First-principles data

[B3LYP-D4/C-PCM] second intermediate formed as aqueous H2O2 oxidizes the In-P bond of In(OH)2(H2O)-PH2 (cluster model of InP), 1 further explicit water, etchant at 1 mol/L, multistep oxidation; at this point: with the bond whole and a new group other than water on the metal after the oxidant has split: In–P_LG distance (LG: leaving group) = 2.544 Å